Computed values

## Mg2Sc6N [Fm-3m]
MACE-MPA-0 (machine-learned potential) results
VRH shear modulus G: 26.02 GPa
isotropic Young's modulus in the Voigt–Reuss–Hill (VRH) scheme: 68.74 GPa
single-crystal elastic constant C11: 75.18 GPa
single-crystal elastic constant C12: 58.47 GPa
single-crystal elastic constant C44: 52.99 GPa
Poisson's ratio (Voigt–Reuss–Hill average): 0.321

## AgBiCaSr [No. 216], neutral bismuth-on-calcium antisite (Bi_Ca), simulation box of 32 atoms
ωB97X results
remark: doubtful: the k-mesh, or the interpolation on it, may be too coarse
computed largest energy gap near the Fermi level: 3.447 eV
computed ε(lowest unoccupied) − ε(highest occupied): 3.447 eV
net spin magnetisation per cell: 3 Bohr magnetons
highest spin moment of any atom: 0.239 Bohr magnetons

## RuTa5 [No. 12], (100) facet, 19.4 Å thick
OFR2 results
remark: doubtful: it includes the strain energy of another functional's geometry
surface energy per unit area: 3.30 J/m²

## CoRu3V4 [No. 123], (110) facet, 10.5 Å thick
GGA-PBEsol results
surface energy per unit area: 2.54 J/m²

## O6SbScZn2 [No. 146], antimony-site tin (Sn_Sb), 1 of 4 replaced
r²SCAN results
a: 5.227 Å
c lattice constant: 14.10 Å
average nearest-neighbor distance at the 6-coordinate dopant site: 2.061 Å
volume change per atom: 0.293 %

## AuCaLaPd [No. 216]
rMS-RPBEl results
remark: doubtful: it includes the strain energy of another functional's geometry
heat of formation: -0.74 eV atom⁻¹

## L12 MnPt3, manganese-site bismuth (Bi_Mn), 1 of 8 replaced
DFT-LDA results
spin polarisation near the Fermi level: 33.96 %
net spin magnetisation per cell: 29.51 Bohr magnetons
highest spin moment of any atom: 3.596 Bohr magnetons

## CsK2S2Tl [No. 31]
GGA-PBEsol results
heat of formation: -0.89 eV atom⁻¹